{"formula": "La6TaO12", "sg": "R-3", "xc": "SevenNet-l3i5 (machine-learned potential)", "bulk modulus B0 [GPa]": 119}
{"formula": "Sc2TiIn", "sg": "P4/mmm", "case": "on the lattice of Sc2ZrIn", "xc": "PBEsol", "bulk modulus B0 [GPa]": 60}
{"formula": "Ta3Co2Ga3", "sg": "P-62m", "xc": "PET-OMat-S (machine-learned potential)", "bulk modulus B0 [GPa]": 169}
{"formula": "HfZr7C4P", "sg": "R3m", "xc": "PBEsol", "bulk modulus B0 [GPa]": 140}
{"formula": "InAl5NAs5", "sg": "Pmm2", "xc": "r2SCAN", "bulk modulus B0 [GPa]": 84}
{"formula": "Ga2Al4N3As3", "sg": "Cm", "xc": "MACE-MPA-0 (machine-learned potential)", "remark": "doubtful: it relaxed to a cell whose proportions differ from the given one's by over 8%", "bulk modulus B0 [GPa]": 94}
{"formula": "K2InYI6", "sg": "R3", "xc": "PET-OMAD-S (machine-learned potential)", "bulk modulus B0 [GPa]": 12}
{"formula": "CsZn4P2As", "sg": "P4/mmm", "xc": "PET-OMat-S (machine-learned potential)", "bulk modulus B0 [GPa]": 39}